Simulation summary

crystal, space group, functional, formation enthalpy [eV atom⁻¹]
NbMnCo, Imma, DFT (r2SCAN), -0.08